Calculated properties

Formula	Symmetry	Functional	Computed band gap [eV]
BiSn2Sr2	#65	r2SCAN meta-GGA	0.00